compound  space group  case  method  result
GeTe  Cmcm  -  HSE06  calculated band gap of the monolayer 0.81 eV
NiTe  R-3m  -  r²SCAN+rVV10  calculated band gap of the monolayer 0.00 eV
AuInTe2  P-1  -  HSE06  calculated band gap of the monolayer 1.28 eV
UTeO5  Pbcm  -  HSE06  calculated band gap of the monolayer 4.32 eV
Bi2SnTe4  R-3m  -  HSE06  calculated band gap of the monolayer 1.09 eV
SrSb2F12  P-1  -  HSE06  calculated band gap of the monolayer 7.55 eV
PdGeS3  Cmc2_1  -  r²SCAN+rVV10  calculated band gap of the monolayer 0.96 eV; calculated monolayer direct band gap 1.32 eV
C4H6CuO5  Pmn21  -  HSE06  calculated band gap of the monolayer 4.13 eV
Nb3ReSe8  Cm  -  HSE06  calculated band gap of the monolayer 0.66 eV
SnGe2F8  C2/m  -  r²SCAN+rVV10  calculated band gap of the monolayer 4.11 eV; calculated SOC-included band gap Eg of the monolayer 4.11 eV
P2S3  Pmn2_1  -  HSE06  calculated band gap of the monolayer 3.45 eV
NbS2  P1  layer: kind 3 of 3  HSE06  calculated band gap of the monolayer 0.69 eV
MnP2S6  C2  -  HSE06  calculated band gap of the monolayer 1.13 eV
NaU2O2Br6  Immm  -  HSE06  calculated band gap of the monolayer 1.29 eV
AuInSe2  P-42_1m  -  HSE06  calculated band gap of the monolayer 3.14 eV
NiSeO3  C2/m  -  HSE06  calculated band gap of the monolayer 4.61 eV
Ca(NH2SO3)2·4H2O  C2/c  -  HSE06  calculated band gap of the monolayer 6.65 eV
BaCa3Br8  R-3m  -  HSE06  calculated band gap of the monolayer 6.17 eV
BaSrRhGe  R3m  -  r²SCAN+rVV10  calculated band gap of the monolayer 0.00 eV
C14H14Cl2N4Pb  P2/c  -  HSE06  calculated band gap of the monolayer 1.92 eV
NpIClF  R3m  -  r²SCAN+rVV10  calculated band gap of the monolayer 1.99 eV; calculated minimum spin-conserving direct band gap of the monolayer 1.99 eV; calculated SOC-included band gap Eg of the monolayer 1.77 eV
In3(BF4)F2  Cmcm  -  HSE06  calculated band gap of the monolayer 2.56 eV
Pu2VCl8  C2/m  -  HSE06  calculated band gap of the monolayer 2.14 eV
In2SeS2  P-3m1  -  HSE06  calculated band gap of the monolayer 1.39 eV
AlTe2  C2/m  -  HSE06  calculated band gap of the monolayer 1.34 eV
HfSeS  C2/m  -  HSE06  calculated band gap of the monolayer 1.40 eV
C8H8O4Zn  P-1  -  HSE06  calculated band gap of the monolayer 5.70 eV
GaGeSe  R-3m  -  HSE06  calculated band gap of the monolayer 1.36 eV
Sb2SiTe4  R-3m  -  r²SCAN+rVV10  calculated band gap of the monolayer 0.61 eV; calculated monolayer direct band gap 0.68 eV; calculated SOC-included band gap Eg of the monolayer 0.41 eV
YPO4·2H2O  C2/c  -  HSE06  calculated band gap of the monolayer 6.59 eV
C24H16Cu4N30  P-1  -  HSE06  calculated band gap of the monolayer 1.83 eV
Ni2PdSe6  C2/m  -  HSE06  calculated band gap of the monolayer 0.62 eV